| formula | case | method | S Bader charge (ground state) [e] | QTAIM charge of S in the presence of the core hole, including the hole's charge [e] | screening electrons gained by the adsorbate with the core hole (Bader count, which overstates charge transfer) |
|---|---|---|---|---|---|
| bare anatase TiO2(101) | S atom (bonded to 2 C, and to Ti of the surface) of intact adsorbed thiophene, coverage 0.86 per nm² | r²SCAN on r²SCAN+rVV10 geometries | 0.21 | 0.01 | 0.12 |